DFT results

formula	symmetry	case	functional	remark	result
MnFe2Co2	Fmmm, no. 69	+1.5% (001) biaxial strain	MACE-MPA-0 (machine-learned potential)	doubtful: it relaxed to a cell whose proportions differ from the given one's by over 8%	strain energy 3.664 meV per atom; ⟨σ_∥⟩ (tension positive) 3.319 GPa
Mg2Ni3P	R-3m	+0.5% uniaxial strain along [0001]	MACE-MPA-0 (machine-learned potential)	-	strain energy 0.226 meV per atom; tension-positive uniaxial stress 1.110 GPa
LiCuBr2	P-4m2, no. 115	-1.5% (001) biaxial strain	r2SCAN+D3(BJ)	-	strain energy 0.801 meV per atom; ⟨σ_∥⟩ (tension positive) -0.378 GPa
Tl8C4Te2SeS	R3m, no. 160	-2% (11-20) biaxial strain	HSE06	doubtful: it includes the strain energy of another functional's geometry	strain energy -1.155 meV per atom
ZnS	P3m1	-1.2% uniaxial strain along [0001]	Stillinger-Weber (force field)	-	strain energy 0.611 meV per atom; tension-positive uniaxial stress -0.704 GPa
ordered Sb2Se0.5Te2.5	R-3m, no. 166	-0.75% (001) biaxial strain	PBE+D3(BJ)	-	strain energy 0.822 meV per atom; ⟨σ_∥⟩ (tension positive) -0.567 GPa
ordered HgSe0.5Te0.5	P3m1, no. 156	uniaxial ε_[11-20] = +2.4%, ε_⊥ = 0	Stillinger-Weber (force field)	-	strain energy 3.753 meV per atom; tension-positive uniaxial stress 1.620 GPa
Pb6S3SeTe2	C2/m, no. 12	ε_[100] = +0.8%, uniaxial	PET-OMAD-S (machine-learned potential)	-	strain energy 0.165 meV per atom; tension-positive uniaxial stress 0.220 GPa
orthorhombic perovskite barium titanate	-	-2.4% (001) biaxial strain	PBEsol	-	strain energy 17.76 meV per atom; ⟨σ_∥⟩ (tension positive) -9.364 GPa
Pt2CuAl	P4/mmm, no. 123	under biaxial strain of +1% in the (100) plane, other dimensions fixed	PET-MAD-S 1.6 (machine-learned potential)	-	strain energy 3.578 meV per atom; ⟨σ_∥⟩ (tension positive) 4.050 GPa
Hf2ZrS6	-	two-dimensional (2D) nanosheet, both in-plane lattice constants changed by -2%	PET-OMat-S (machine-learned potential)	-	strain energy 9.492 meV per atom; mean in-plane 2D stress (positive = tensile) -2.042 N/m
monoclinic zirconia	-	+3% (001) biaxial strain	PET-MAD-S 1.6 (machine-learned potential)	-	strain energy 24.39 meV per atom; ⟨σ_∥⟩ (tension positive) 10.68 GPa
ReSTe	F-43m, no. 216	applied [001]–[110] shear of +3%	PBE	-	strain energy 3.029 meV per atom; τ 1.460 GPa
GeSi2	P-3m1, no. 164	+2% (0001) biaxial strain	Tersoff (force field)	-	strain energy 10.34 meV per atom; ⟨σ_∥⟩ (tension positive) 3.861 GPa
CoPd2NiGe4	Pm, no. 6	-1.5% (001) biaxial strain	MACE-MPA-0 (machine-learned potential)	-	strain energy 3.746 meV per atom; ⟨σ_∥⟩ (tension positive) -2.728 GPa
ruthenium tetraboride	Pnnm, no. 58	ε_[100] = +1.2%, uniaxial	PET-OMAD-S (machine-learned potential)	-	strain energy 0.940 meV per atom; tension-positive uniaxial stress 2.937 GPa
trigonal Te	P3121	+4.5% shear strain between [1-100] and [0001]	optB88-vdW	-	strain energy 8.812 meV per atom; τ 1.758 GPa
osbornite (titanium nitride)	-	applied [001]–[110] shear of +4.5%	GFN1-xTB (tight binding)	-	strain energy 6.021 meV per atom; τ 4.618 GPa
Ag5PS4I2	Amm2	+2% biaxial strain in the (001) plane	PBEsol	-	strain energy 2.947 meV per atom; ⟨σ_∥⟩ (tension positive) 1.031 GPa
ordered Sn0.5Ge0.5O2	Cmmm, no. 65	+0.5% (001) biaxial strain	PBEsol	-	strain energy 0.431 meV per atom; ⟨σ_∥⟩ (tension positive) 1.627 GPa
orthorhombic tridymite (silica)	C222_1, no. 20	applied [001]–[010] shear of +3.38%	Vashishta (force field)	-	strain energy -1.705 meV per atom; τ 1.322 GPa
ordered Sn0.75Ge0.25O2	P2, no. 3	ε_[010] = -1%, uniaxial	rigid-ion Morse (force field)	-	strain energy 0.955 meV per atom; tension-positive uniaxial stress -2.741 GPa
ScInAlN3	P3m1	+1% biaxial strain in the (0001) plane	WC	-	strain energy 3.035 meV per atom; ⟨σ_∥⟩ (tension positive) 4.738 GPa
EuSrVO4	I4mm, no. 107	ε_[100] = -2%, uniaxial	PET-OMat-S (machine-learned potential)	-	strain energy 1.698 meV per atom; tension-positive uniaxial stress -2.348 GPa